Relaxed structures from a DFT study of Re on Al's site in GaAl3P4 (P-43m)

They can include metastable forms and reference structures, such as a clean host or a free molecule. Learned potentials proposed many of the starting structures, and made any amorphous part.

A periodic cell (Al17Ga6P24Re, charge +4), relaxed in r2SCAN:
48
Lattice="-5.4726 -5.4726 5.4726 -5.4726 5.4726 5.4726 -5.4726 0 -10.9453" pbc="T T T"
P -6.757 1.442 -6.897
Al -8.161 -2.651 -5.524
Ga -10.866 0.062 -5.545
Ga -5.349 -0.069 -5.396
Al -8.255 2.822 -5.425
P -6.827 -1.368 -4.103
P -9.563 1.366 -4.109
P -9.671 -4.027 -4.046
P -12.254 -1.402 -4.05
Al -8.151 0.039 -2.789
Re -10.947 -2.714 -2.734
Al -2.734 -0.023 -2.737
Al -10.945 2.735 -2.738
Al -5.481 2.733 -2.706
P -9.642 -1.397 -1.411
P -4.097 -1.368 -1.371
P -12.329 1.373 -1.363
P -6.839 1.352 -1.356
P -9.573 4.077 -1.37
Al -8.15 -2.794 0.034
Ga -5.474 -0.025 -0.014
Al -8.188 2.717 0.015
Ga -11.023 0.06 0.069
P -9.576 -4.075 1.383
P -12.325 -1.356 1.393
P -6.84 -1.363 1.357
P -9.549 1.349 1.365
P -4.125 1.373 1.381
P -6.848 4.104 1.368
Al -2.77 -0.034 2.649
Al -5.467 -2.739 2.704
Al -8.212 -0.037 2.737
Al -10.909 2.724 2.734
Al -5.513 2.721 2.738
Al -13.648 -0.028 2.826
P -6.846 -4.072 4.09
P -9.58 -1.367 4.115
P -4.098 -1.361 4.085
P -6.873 1.346 4.111
P -12.291 1.378 4.096
P -4.127 4.103 4.103
Al -8.274 -2.796 5.437
Ga -5.595 5.405 5.392
Ga -10.948 -0.024 5.479
Al -8.235 2.717 5.46
P -9.584 1.351 6.829
P -6.845 4.078 6.841
Al -8.273 0.042 8.263

A periodic cell (Al17Ga6P24Re, charge +2, atomic moments summing to 1.6 μB), relaxed in r2SCAN with forces of up to 0.13 eV/Å left:
48
Lattice="-5.4726 -5.4726 5.4726 -5.4726 5.4726 5.4726 -5.4726 0 -10.9453" pbc="T T T"
P -6.808 1.395 -6.864
Al -8.193 -2.681 -5.498
Ga -10.9 0.032 -5.514
Ga -5.402 -0.028 -5.442
Al -8.228 2.791 -5.448
P -9.62 -4.071 -4.074
P -12.283 -1.389 -4.077
P -6.834 -1.363 -4.109
P -9.571 1.374 -4.114
Al -8.18 0.029 -2.78
Re -10.951 -2.728 -2.732
Al -13.714 0.028 -2.693
Al -2.737 -0.01 -2.737
Al -10.947 2.74 -2.737
Al -5.477 2.732 -2.714
P -9.61 -1.389 -1.394
P -4.1 -1.372 -1.372
P -12.324 1.378 -1.358
P -6.848 1.354 -1.361
P -9.572 4.084 -1.367
Al -8.18 -2.783 0.021
Ga -10.992 0.033 0.038
Ga -5.473 -0.017 -0.009
Ga -0.072 -0.026 -0.033
Al -8.198 2.725 0.009
P -9.577 -4.093 1.382
P -12.321 -1.357 1.388
P -6.847 -1.369 1.358
P -9.564 1.355 1.367
P -4.123 1.37 1.369
P -6.846 4.102 1.371
Al -5.471 -2.741 2.713
Al -8.21 -0.02 2.736
Al -2.752 -0.011 2.678
Al -10.928 2.733 2.733
Al -5.493 2.732 2.739
Al -13.668 -0.01 2.795
P -6.844 -4.092 4.09
P -9.572 -1.369 4.112
P -4.1 -1.359 4.086
P -12.297 1.371 4.103
P -6.856 1.355 4.107
P -4.117 4.109 4.11
Al -8.24 -2.782 5.451
Ga -10.946 -0.016 5.478
Al -8.222 2.725 5.464
P -9.573 1.354 6.834
P -6.847 4.086 6.838

A periodic cell (Al17Ga6P24Re), relaxed in r2SCAN with forces of up to 0.13 eV/Å left:
48
Lattice="-5.4726 -5.4726 5.4726 -5.4726 5.4726 5.4726 -5.4726 0 -10.9453" pbc="T T T"
P -6.82 1.392 -6.867
Al -8.213 -2.721 -5.478
Ga -10.941 0.001 -5.474
Ga -5.469 -0.007 -5.472
Al -8.207 2.75 -5.467
P -9.605 -4.077 -4.074
P -12.29 -1.398 -4.073
P -6.847 -1.367 -4.102
P -9.576 1.375 -4.109
P -4.106 1.368 -4.101
Re -10.949 -2.733 -2.735
Al -13.682 0.01 -2.724
Al -8.21 0.011 -2.749
Al -2.737 0.003 -2.736
Al -10.948 2.737 -2.737
Al -5.475 2.733 -2.733
P -15.045 -1.368 -1.371
P -9.604 -1.399 -1.399
P -4.103 -1.374 -1.374
P -12.318 1.377 -1.362
P -6.847 1.366 -1.364
P -9.577 4.097 -1.368
Al -8.209 -2.75 0.004
Ga -10.951 0.001 0
Ga -5.473 -0.009 -0.005
Al -8.21 2.736 0.002
P -12.316 -1.362 1.376
P -6.848 -1.37 1.366
P -9.575 1.366 1.369
P -4.111 1.366 1.365
P -6.843 4.1 1.374
Al -5.473 -2.738 2.732
Al -8.21 -0.004 2.736
Al -2.739 -0.001 2.723
Al -10.948 2.734 2.734
Al -5.472 2.734 2.739
Al -13.684 0 2.751
P -6.842 -4.103 4.101
P -9.573 -1.372 4.105
P -4.106 -1.363 4.099
P -12.309 1.366 4.109
P -6.846 1.366 4.104
Al -8.211 -2.75 5.469
Ga -10.946 -0.008 5.475
Al -8.21 2.735 5.472
Ga -5.478 5.467 5.47
P -9.574 1.366 6.838
P -6.844 4.099 6.841

A periodic cell (Al17Ga6P24Re, charge -2), relaxed in r2SCAN:
48
Lattice="-5.4726 -5.4726 5.4726 -5.4726 5.4726 5.4726 -5.4726 0 -10.9453" pbc="T T T"
P -6.847 -1.354 -9.561
P -6.898 1.409 -6.866
P -9.569 -1.396 -6.815
Al -8.161 -2.754 -5.475
Ga -5.49 0.024 -5.523
Al -8.243 2.718 -5.489
Ga -10.914 -5.441 -5.439
Ga -10.974 -0.063 -5.418
P -9.511 -4.053 -4.091
P -6.807 -1.372 -4.116
P -9.579 1.346 -4.092
P -12.298 -1.458 -4.011
Re -10.945 -2.83 -2.741
Al -13.672 -0.035 -2.744
Al -8.202 -0.034 -2.745
Al -2.731 0.011 -2.745
Al -10.941 2.718 -2.744
P -9.574 -1.464 -1.485
P -4.094 -1.371 -1.377
P -12.295 1.342 -1.393
P -6.838 1.377 -1.39
P -9.557 4.117 -1.399
Ga -10.893 -0.071 -0.074
Al -8.198 -2.733 -0.05
Ga -5.479 0.002 -0.01
Al -8.208 2.748 -0.023
P -9.557 -4.103 1.34
P -12.308 -1.392 1.326
P -9.561 1.362 1.344
P -6.846 -1.377 1.363
P -4.125 1.361 1.369
P -6.836 4.108 1.359
Al -10.935 -2.737 2.708
Al -5.472 -2.738 2.748
Al -13.642 0.002 2.696
Al -8.199 0.015 2.727
Al -10.921 2.729 2.713
Al -5.483 2.73 2.741
Al -2.765 0 2.761
P -6.853 -4.099 4.115
P -9.558 -1.376 4.089
P -12.279 1.36 4.088
P -6.84 1.363 4.111
P -4.128 4.101 4.101
Al -8.207 -2.729 5.507
Ga -10.92 0.004 5.463
Al -8.193 2.746 5.48
P -9.565 1.377 6.847

A periodic cell (Al17Ga6P24Re, charge -2, atomic moments summing to 1 μB), relaxed in r2SCAN with forces of up to 0.11 eV/Å left:
48
Lattice="-5.4726 -5.4726 5.4726 -5.4726 5.4726 5.4726 -5.4726 0 -10.9453" pbc="T T T"
P -6.837 -1.347 -9.573
Al -8.191 0.035 -8.187
P -9.554 -1.369 -6.843
P -6.84 1.429 -6.839
Ga -10.901 -5.445 -5.465
Al -8.195 -2.762 -5.483
Ga -5.519 0.024 -5.476
Al -8.224 2.71 -5.462
P -9.58 -4.035 -4.098
P -12.308 -1.443 -4.102
P -6.848 -1.391 -4.092
P -9.598 1.345 -4.095
P -4.107 1.368 -4.099
Al -5.492 2.741 -2.755
Re -10.953 -2.743 -2.736
Al -5.478 -2.74 -2.728
Al -13.649 -0.04 -2.75
Al -8.243 -0.042 -2.726
Al -2.738 0.01 -2.736
Al -10.947 2.727 -2.737
P -6.844 -4.102 -1.356
P -9.582 -1.449 -1.378
P -4.107 -1.362 -1.364
P -12.293 1.344 -1.378
P -6.858 1.37 -1.381
P -9.586 4.124 -1.37
Al -8.212 -2.727 0.014
Ga -10.913 -0.048 -0.018
Ga -5.486 0.009 0.005
Al -8.22 2.751 -0.014
P -12.338 -1.367 1.368
P -6.834 -1.366 1.394
P -9.573 1.384 1.371
P -4.104 1.373 1.357
P -6.842 4.11 1.366
Al -13.704 0.035 2.715
Al -8.21 0.017 2.739
Al -5.47 2.737 2.732
Al -5.459 -2.731 2.753
P -6.842 -4.105 4.098
P -9.59 -1.368 4.08
P -6.847 1.386 4.102
P -4.099 4.087 4.095
Al -8.208 -2.726 5.457
Ga -10.937 0.008 5.466
Ga -5.501 -0.047 5.484
Al -8.202 2.751 5.487
P -9.565 1.369 6.852

A periodic cell (Al17Ga6P24Re, charge -4), relaxed in r2SCAN:
48
Lattice="-5.4726 -5.4726 5.4726 -5.4726 5.4726 5.4726 -5.4726 0 -10.9453" pbc="T T T"
P -6.818 -1.322 -9.574
Al -8.179 0.07 -8.199
P -9.512 -1.373 -6.851
P -6.841 1.457 -6.854
Ga -10.874 -5.416 -5.474
Al -8.17 -2.783 -5.484
Ga -5.527 0.06 -5.486
Al -8.228 2.69 -5.48
P -9.564 -4.003 -4.104
P -12.293 -1.473 -4.108
P -6.843 -1.389 -4.1
P -9.593 1.323 -4.104
Al -13.622 -0.06 -2.772
Re -10.945 -2.748 -2.742
Al -5.464 -2.722 -2.742
Al -8.25 -0.059 -2.724
Al -2.732 0.024 -2.744
Al -10.935 2.714 -2.747
P -6.824 -4.078 -1.364
P -9.573 -1.477 -1.395
P -4.101 -1.342 -1.369
P -12.277 1.325 -1.391
P -6.867 1.394 -1.389
P -9.585 4.152 -1.387
Al -8.2 -2.707 0.003
Ga -10.891 -0.072 -0.028
Ga -5.487 0.034 -0.006
Al -8.224 2.782 -0.027
P -4.106 1.398 1.346
P -9.569 -4.082 1.37
P -12.355 -1.368 1.356
P -6.82 -1.343 1.4
P -9.561 1.407 1.361
P -6.834 4.132 1.355
Al -10.97 -2.709 2.709
Al -5.435 -2.71 2.745
Al -13.698 0.072 2.705
Al -8.198 0.051 2.732
Al -5.471 2.755 2.726
P -6.832 -4.085 4.083
P -9.586 -1.343 4.06
P -6.838 1.408 4.099
Al -8.2 -2.707 5.446
Ga -5.499 -0.079 5.472
Ga -10.921 0.03 5.458
Al -8.179 2.785 5.48
P -9.537 1.391 6.84
P -9.558 -1.387 9.554

A periodic cell (Al17Ga6P24Re, charge -4, atomic moments summing to 1 μB), relaxed in r2SCAN:
48
Lattice="-5.4726 -5.4726 5.4726 -5.4726 5.4726 5.4726 -5.4726 0 -10.9453" pbc="T T T"
P -6.836 -1.346 -9.565
Al -8.19 0.025 -8.168
P -9.572 -1.383 -6.834
P -6.851 1.398 -6.831
Al -8.217 -2.763 -5.464
Ga -5.538 0.007 -5.478
Al -8.202 2.707 -5.483
P -9.566 -4.078 -4.122
P -6.869 -1.397 -4.067
P -9.589 1.357 -4.102
P -4.106 1.366 -4.111
P -12.264 -1.445 -4.043
Al -13.627 -0.031 -2.771
Re -10.946 -2.824 -2.737
Al -5.482 -2.74 -2.723
Al -8.264 -0.03 -2.705
Al -2.739 0.021 -2.736
Al -10.947 2.712 -2.737
P -6.85 -4.101 -1.368
P -9.626 -1.443 -1.433
P -4.108 -1.356 -1.363
P -12.301 1.356 -1.372
P -6.851 1.392 -1.377
P -9.587 4.126 -1.377
Al -8.25 -2.708 -0.035
Ga -10.895 -0.051 -0.036
Ga -16.358 0.004 0.002
Ga -5.485 0.029 0.006
Al -8.227 2.759 -0.01
P -12.322 -1.383 1.367
P -6.855 -1.36 1.38
P -9.577 1.401 1.384
P -4.1 1.369 1.369
P -6.84 4.12 1.363
Al -10.942 -2.729 2.726
Al -5.478 -2.729 2.749
Al -13.706 0.025 2.698
Al -8.209 0.047 2.739
Al -5.47 2.734 2.724
P -6.845 -4.104 4.11
P -9.567 -1.357 4.097
P -6.84 1.402 4.092
P -4.081 4.073 4.067
Al -8.172 -2.709 5.508
Ga -5.523 -0.051 5.511
Ga -10.939 0.032 5.465
Al -8.193 2.759 5.483
P -9.569 1.39 6.85

A periodic cell (Al17Ga6P24Re, charge -3, atomic moments summing to 0.4 μB), relaxed in r2SCAN:
48
Lattice="-5.4726 -5.4726 5.4726 -5.4726 5.4726 5.4726 -5.4726 0 -10.9453" pbc="T T T"
P -6.831 -1.343 -9.569
Al -8.197 0.029 -8.182
P -9.541 -1.388 -6.836
P -6.869 1.418 -6.825
Ga -10.887 -5.438 -5.457
Al -8.168 -2.772 -5.486
Ga -5.508 0.026 -5.485
Al -8.231 2.701 -5.465
P -9.539 -4.028 -4.108
P -12.276 -1.478 -4.066
P -6.832 -1.397 -4.096
P -9.595 1.329 -4.093
Al -13.628 -0.063 -2.757
Re -10.951 -2.812 -2.728
Al -8.237 -0.057 -2.73
Al -2.73 0.013 -2.742
Al -10.938 2.714 -2.74
P -9.582 -1.482 -1.432
P -4.097 -1.359 -1.367
P -12.277 1.326 -1.387
P -6.856 1.378 -1.387
P -9.572 4.13 -1.383
Al -8.203 -2.72 -0.016
Ga -10.883 -0.081 -0.043
Ga -5.48 0.022 -0.002
Al -8.212 2.761 -0.018
P -9.563 -4.099 1.36
P -12.328 -1.383 1.353
P -6.826 -1.364 1.385
P -9.558 1.382 1.359
P -4.104 1.374 1.363
P -6.827 4.12 1.357
Al -10.951 -2.733 2.715
Al -5.45 -2.734 2.748
Al -13.679 0.033 2.701
Al -8.195 0.031 2.733
Al -10.927 2.729 2.733
Al -5.471 2.739 2.733
P -6.839 -4.103 4.101
P -9.57 -1.366 4.076
P -12.294 1.371 4.105
P -6.834 1.387 4.1
P -4.095 4.084 4.096
Al -8.194 -2.72 5.476
Ga -5.505 -0.078 5.497
Ga -10.914 0.02 5.46
Al -8.185 2.757 5.48
P -9.541 1.374 6.851

A periodic cell (Al17Ga6P24Re, charge -3, atomic moments summing to 1.4 μB), relaxed in r2SCAN:
48
Lattice="-5.4726 -5.4726 5.4726 -5.4726 5.4726 5.4726 -5.4726 0 -10.9453" pbc="T T T"
Al -8.174 0.001 -8.178
P -6.808 1.378 -6.87
P -9.572 -1.387 -6.844
Al -8.23 -2.778 -5.458
Ga -5.532 -0.015 -5.489
Al -8.171 2.693 -5.507
P -9.593 -4.097 -4.099
P -12.269 -1.407 -4.085
P -6.865 -1.404 -4.074
P -4.101 1.349 -4.118
P -9.572 1.365 -4.116
Al -13.626 -0.022 -2.773
Re -10.936 -2.76 -2.746
Al -5.489 -2.749 -2.725
Al -8.248 -0.022 -2.719
Al -2.73 0.007 -2.743
Al -10.938 2.714 -2.745
P -9.604 -1.405 -1.406
P -4.104 -1.369 -1.374
P -12.301 1.364 -1.374
P -6.829 1.376 -1.383
P -9.573 4.1 -1.375
Al -8.249 -2.722 -0.035
Ga -16.343 -0.02 -0.004
Ga -10.902 -0.027 -0.032
Ga -5.474 0.002 0.002
Al -8.209 2.74 -0.015
P -12.305 -1.386 1.354
P -6.848 -1.377 1.373
P -9.571 1.393 1.383
P -4.079 1.353 1.354
P -6.83 4.104 1.36
Al -10.933 -2.737 2.71
Al -5.473 -2.738 2.746
Al -13.704 0.001 2.689
Al -8.203 0.019 2.731
Al -5.446 2.724 2.711
P -6.829 -4.125 4.103
P -9.56 -1.378 4.088
P -12.326 1.353 4.104
P -6.832 1.392 4.076
Al -8.154 -2.723 5.491
Ga -10.934 0.004 5.454
Ga -5.497 -0.029 5.487
Al -8.197 2.739 5.472
P -9.575 1.375 6.84
P -6.832 4.1 6.833
P -9.537 -1.407 9.528

A periodic cell (Al17Ga6P24Re, charge +1, atomic moments summing to 0.8 μB), relaxed in r2SCAN with forces of up to 0.12 eV/Å left:
48
Lattice="-5.4726 -5.4726 5.4726 -5.4726 5.4726 5.4726 -5.4726 0 -10.9453" pbc="T T T"
P -6.802 1.382 -6.868
Al -8.198 -2.704 -5.487
Ga -5.439 -0.022 -5.466
Al -8.217 2.767 -5.465
P -9.617 -4.089 -4.08
P -12.271 -1.39 -4.083
P -6.834 -1.373 -4.105
P -9.568 1.37 -4.115
P -4.105 1.368 -4.101
Al -8.192 0.01 -2.77
Re -10.947 -2.738 -2.74
Al -13.698 0.01 -2.713
Al -2.736 -0.006 -2.74
Al -10.946 2.734 -2.739
Al -5.474 2.73 -2.73
P -9.617 -1.393 -1.398
P -4.101 -1.374 -1.375
P -12.323 1.37 -1.363
P -6.846 1.355 -1.371
P -9.57 4.085 -1.371
Al -8.196 -2.775 0.005
Ga -10.963 0.017 0.017
Ga -5.475 -0.016 -0.01
Al -8.2 2.726 0.001
P -12.315 -1.364 1.373
P -6.849 -1.377 1.356
P -9.566 1.361 1.368
P -4.115 1.361 1.363
P -6.843 4.098 1.368
Al -5.469 -2.743 2.72
Al -8.207 -0.015 2.732
Al -2.742 -0.011 2.695
Al -10.933 2.728 2.733
Al -5.48 2.729 2.732
Al -13.671 -0.011 2.769
P -6.84 -4.103 4.093
P -9.566 -1.377 4.107
P -4.098 -1.365 4.091
P -12.3 1.362 4.102
P -6.846 1.36 4.097
P -4.108 4.1 4.099
Ga -5.447 0.016 5.444
Al -8.22 -2.774 5.461
Ga -10.942 -0.019 5.473
Al -8.214 2.725 5.462
Ga -5.503 5.455 5.455
P -9.571 1.355 6.832
P -6.844 4.086 6.834

A periodic cell (Al17Ga6P24Re, charge +3, atomic moments summing to 0.8 μB), relaxed in r2SCAN with forces of up to 0.14 eV/Å left:
48
Lattice="-5.4726 -5.4726 5.4726 -5.4726 5.4726 5.4726 -5.4726 0 -10.9453" pbc="T T T"
P -6.742 1.4 -6.888
Al -8.174 -2.687 -5.505
Al -8.237 2.791 -5.452
Ga -5.381 -0.044 -5.434
P -9.684 -4.067 -4.062
P -12.232 -1.398 -4.067
P -6.82 -1.381 -4.112
P -9.559 1.356 -4.113
Al -8.161 0.011 -2.789
Re -10.946 -2.724 -2.734
Al -2.734 -0.006 -2.742
Al -10.939 2.734 -2.744
Al -5.481 2.727 -2.71
P -9.655 -1.395 -1.408
P -4.091 -1.369 -1.375
P -6.846 1.342 -1.362
P -12.323 1.363 -1.372
P -9.567 4.085 -1.382
Ga -0.091 -0.041 -0.051
Al -8.166 -2.79 0.013
Ga -10.997 0.043 0.047
Ga -5.465 -0.021 -0.014
Al -8.192 2.722 0.003
P -6.841 -1.37 1.347
P -9.576 -4.079 1.376
P -12.315 -1.369 1.378
P -9.548 1.349 1.362
P -4.129 1.37 1.378
P -6.849 4.103 1.365
Al -5.463 -2.745 2.701
Al -8.208 -0.035 2.733
Al -2.764 -0.021 2.673
Al -10.905 2.726 2.727
Al -5.51 2.726 2.736
Al -13.651 -0.016 2.792
P -6.842 -4.077 4.088
P -9.577 -1.371 4.117
P -4.101 -1.375 4.092
P -6.864 1.347 4.106
P -12.286 1.374 4.087
P -4.126 4.095 4.103
Ga -5.416 0.04 5.417
Al -8.253 -2.791 5.451
Ga -10.953 -0.02 5.475
Al -8.224 2.722 5.462
P -9.572 1.344 6.826
P -6.846 4.084 6.845
Al -8.255 0.014 8.251

A periodic cell (Al35Ga12P48Re, charge +2, atomic moments summing to 1.6 μB), relaxed in r2SCAN:
96
Lattice="5.4726 10.9453 5.4726 5.4726 5.4726 -10.9453 -5.4726 10.9453 -5.4726" pbc="T T T"
P 1.329 17.819 -15.023
Al 2.759 16.403 -13.635
P 4.103 12.313 -12.313
P 1.371 15.036 -12.312
P 4.091 23.251 -12.312
Ga -0.003 10.944 -10.939
Al 2.75 13.682 -10.929
Ga 0.057 16.393 -10.906
Al 2.763 19.119 -10.922
P 1.379 12.307 -9.573
P -1.371 15.056 -9.581
P 4.106 15.059 -9.574
P 1.375 17.796 -9.558
P 4.1 20.53 -9.581
P 6.84 23.254 -9.571
P 4.159 9.549 -9.536
Re 5.475 8.204 -8.205
Al 2.715 10.97 -8.156
Al 0.008 13.693 -8.201
Al 5.476 13.705 -8.205
Al 2.749 16.419 -8.194
Al 0.007 19.165 -8.191
Al 5.475 19.154 -8.207
Al 2.733 21.882 -8.204
Al 5.472 24.613 -8.209
P 4.141 6.873 -6.865
P 6.792 9.554 -6.876
P 1.346 9.585 -6.838
P -1.386 12.324 -6.839
P 4.1 12.341 -6.843
P 1.368 15.058 -6.838
P 6.841 15.064 -6.841
P 4.104 17.799 -6.84
P 1.37 20.528 -6.832
P 6.849 20.534 -6.834
P 4.106 23.255 -6.846
Ga -0.003 5.484 -5.483
Al -2.746 8.207 -5.463
Al 2.714 8.265 -5.452
Ga -0.008 10.97 -5.46
Al -2.714 13.738 -5.494
Al 2.729 13.701 -5.459
Al 8.196 13.68 -5.487
Ga 0.012 16.441 -5.477
Ga 5.46 16.419 -5.478
Ga 10.887 16.389 -5.513
Al 8.185 19.121 -5.493
Al 2.737 19.16 -5.467
Al 2.744 24.625 -5.483
Ga 5.413 10.986 -5.437
P 1.374 6.851 -4.117
P -1.379 9.589 -4.106
P 4.102 9.582 -4.085
P 1.371 12.324 -4.099
P 6.849 12.311 -4.109
P 9.573 15.037 -4.106
P -1.351 15.056 -4.106
P 4.103 15.06 -4.099
P 1.37 17.802 -4.095
P 6.829 17.797 -4.103
P 4.097 20.532 -4.099
Al 8.185 16.401 -2.783
Al 2.749 5.496 -2.744
Al 0.008 8.226 -2.735
Al 2.735 10.966 -2.722
Al 0.015 13.692 -2.731
Al 5.473 13.69 -2.744
Al 2.734 16.427 -2.734
Al -0.014 19.157 -2.738
Al 5.454 19.161 -2.737
Al 2.725 21.9 -2.743
P 1.372 4.111 -1.391
P 4.104 6.854 -1.37
P 1.371 9.587 -1.37
P -1.356 12.322 -1.37
P 4.11 12.333 -1.37
P 1.375 15.057 -1.368
P 6.853 15.061 -1.369
P 4.095 17.801 -1.368
P 1.369 20.528 -1.363
Ga 0.065 5.52 -0.035
Al 2.748 8.23 -0.007
Ga 0.011 10.947 0.01
Ga 5.472 10.956 -0.003
Al 2.738 13.688 -0.001
Ga 0.003 16.414 -0.004
P 1.375 6.869 1.373
P 4.108 9.587 1.367
P 1.37 12.325 1.369
P 6.844 12.327 1.362
P 4.11 15.058 1.358
Al 2.758 5.495 2.689
Al 2.728 10.944 2.723
Al 5.472 13.688 2.715
Al 2.743 16.412 2.73
P 4.098 12.328 4.086

A periodic cell (Al35Ga12P48Re), relaxed in r2SCAN with forces of up to 0.14 eV/Å left:
96
Lattice="5.4726 10.9453 5.4726 5.4726 5.4726 -10.9453 -5.4726 10.9453 -5.4726" pbc="T T T"
P 1.331 17.83 -15.012
Al 0.003 13.687 -13.68
Al 2.729 16.421 -13.676
P 4.101 12.316 -12.315
P 1.368 15.053 -12.31
P 4.096 17.793 -12.318
P 4.09 23.254 -12.317
Ga 5.472 5.479 -10.943
Al 2.744 8.206 -10.94
Ga 0 10.947 -10.944
Al -2.733 13.681 -10.946
Al 2.736 13.684 -10.944
Ga -0.003 16.424 -10.945
Al 2.73 19.152 -10.948
P 1.38 12.306 -9.572
P 6.841 12.32 -9.574
P -1.375 15.053 -9.574
P 4.104 15.053 -9.577
P 1.369 17.792 -9.576
P 4.099 20.525 -9.583
P 6.842 23.261 -9.571
P 4.154 9.537 -9.535
Al 2.746 5.473 -8.214
Al 0.003 8.209 -8.21
Re 5.476 8.201 -8.204
Al -2.737 10.947 -8.209
Al 2.745 10.938 -8.196
Al 0.001 13.681 -8.21
Al 5.474 13.687 -8.209
Al 2.735 16.42 -8.211
Al 5.474 19.16 -8.21
Al 2.736 21.886 -8.208
P 4.14 6.883 -6.875
P 6.796 9.542 -6.878
P 1.365 9.577 -6.843
P -1.374 12.317 -6.84
P 4.104 12.322 -6.845
P 1.371 15.05 -6.844
P 6.842 15.056 -6.842
P 4.101 17.792 -6.846
P 1.369 20.52 -6.84
P 6.847 20.524 -6.836
P 4.104 23.262 -6.848
Ga -0.002 5.476 -5.474
Al -2.737 8.21 -5.468
Al 2.739 8.22 -5.473
Ga 0.004 10.949 -5.473
Ga 5.468 10.947 -5.472
Al -2.74 13.693 -5.473
Al 2.737 13.683 -5.473
Al 8.21 13.687 -5.474
Ga 0.001 16.419 -5.474
Ga 5.473 16.425 -5.471
Al 2.738 19.155 -5.469
P 1.372 6.845 -4.106
P -1.373 9.586 -4.106
P 4.104 9.577 -4.102
P 1.374 12.318 -4.101
P 6.85 12.316 -4.106
P -1.366 15.049 -4.105
P 9.579 15.05 -4.106
P 4.104 15.052 -4.105
P 1.37 17.79 -4.1
P 6.849 17.788 -4.102
P 4.105 20.524 -4.101
Al 0.001 2.737 -2.737
Al -2.734 5.469 -2.736
Al 2.734 5.475 -2.734
Al 0 8.214 -2.737
Al 5.472 8.209 -2.736
Al 2.739 10.945 -2.736
Al 0 13.681 -2.736
Al 5.477 13.685 -2.74
Al 2.738 16.419 -2.735
Al -0.004 19.153 -2.732
P 1.367 4.106 -1.372
P 4.101 6.846 -1.37
P 1.369 9.581 -1.369
P 4.104 12.321 -1.373
P 1.37 15.049 -1.371
P 6.848 15.054 -1.369
P 4.101 17.795 -1.371
P 1.37 20.523 -1.367
Ga 0.007 5.475 -0.002
Al 2.734 8.21 0
Ga 5.473 10.947 -0.001
Ga -0.003 10.951 -0.003
Al 2.737 13.682 0.001
Ga 0.001 16.42 -0.002
P 4.104 9.576 1.368
P 1.37 12.316 1.371
P 6.843 12.318 1.368
P 4.106 15.049 1.367
Al 2.729 5.464 2.724
Al 2.74 10.947 2.736
P 4.103 12.32 4.101

A periodic cell (Al35Ga12P48Re, charge -1, atomic moments summing to 0.5 μB), relaxed in r2SCAN with forces of up to 0.12 eV/Å left:
96
Lattice="5.4726 10.9453 5.4726 5.4726 5.4726 -10.9453 -5.4726 10.9453 -5.4726" pbc="T T T"
Ga 0.027 16.451 -16.382
P 1.343 17.843 -14.968
Al 0.003 13.694 -13.677
Al 2.732 16.432 -13.679
Al 2.74 21.865 -13.671
P 1.37 15.058 -12.311
P 4.101 23.261 -12.314
Al 2.729 13.679 -10.953
Ga -0.024 16.452 -10.972
Ga 5.458 10.927 -10.941
Al 2.751 19.149 -10.945
Ga 5.473 21.892 -10.941
P 4.069 9.544 -9.583
P 1.363 12.316 -9.575
P 6.843 12.297 -9.572
P 4.106 15.041 -9.579
P -1.376 15.053 -9.581
P 1.376 17.787 -9.581
P 4.112 20.522 -9.571
P 6.843 23.263 -9.573
Al 2.752 5.493 -8.204
Re 5.457 8.265 -8.232
Al 2.725 10.929 -8.214
Al -0.013 13.682 -8.214
Al 5.474 13.666 -8.21
Al 2.729 16.409 -8.218
Al 0.001 19.146 -8.221
Al 5.471 19.154 -8.213
Al 2.741 21.888 -8.21
Al 8.205 21.883 -8.208
P 4.152 6.905 -6.909
P 6.851 9.506 -6.861
P 4.098 17.783 -6.851
P 6.828 20.519 -6.853
P 1.36 9.569 -6.843
P -1.376 12.31 -6.842
P 4.106 12.296 -6.85
P 1.372 15.038 -6.845
P 6.841 15.042 -6.843
P 9.572 17.787 -6.835
P 1.366 20.519 -6.847
P 4.101 23.265 -6.844
Al 2.734 2.737 -5.469
Ga 0.003 5.467 -5.471
Al -2.732 8.209 -5.469
Al 2.748 8.195 -5.493
Ga -0.003 10.936 -5.477
Ga 5.504 10.916 -5.492
Al -2.743 13.669 -5.453
Al 2.743 13.66 -5.483
Al 8.219 13.687 -5.464
Ga 0.004 16.411 -5.475
Ga 5.47 16.414 -5.474
Al 8.19 19.149 -5.479
Al 2.735 19.151 -5.477
Ga 5.473 21.89 -5.477
P 1.375 6.835 -4.103
P -1.369 9.576 -4.102
P 4.108 9.571 -4.114
P 1.373 12.304 -4.106
P 6.85 12.314 -4.106
P -1.356 15.046 -4.105
P 4.099 15.04 -4.109
P 9.579 15.057 -4.103
P 1.37 17.787 -4.102
P 6.831 17.783 -4.107
P 4.1 20.52 -4.109
Al -0.002 2.73 -2.725
Al 2.731 5.457 -2.732
Al 0.002 8.201 -2.741
Al 2.745 10.93 -2.745
Al 0.007 13.673 -2.737
Al 5.48 13.677 -2.741
Al 2.737 16.411 -2.737
Al 5.469 19.149 -2.74
Al 0.005 19.154 -2.728
Al 2.734 21.882 -2.733
P 1.369 4.096 -1.364
P -1.373 6.838 -1.376
P 4.104 6.836 -1.375
P 1.378 9.565 -1.37
P -1.355 12.312 -1.366
P 4.104 12.313 -1.376
P 1.372 15.046 -1.366
P 6.845 15.05 -1.373
P 4.1 17.783 -1.37
P 1.37 20.523 -1.36
Al 2.734 8.188 0.005
Ga 0.007 10.937 -0.002
Ga 5.472 10.941 0.001
Al 2.739 13.674 0.003
P 4.104 9.568 1.367
P 1.375 12.306 1.375
P 6.84 12.313 1.373
P 4.105 15.044 1.371
Al 2.747 10.939 2.746
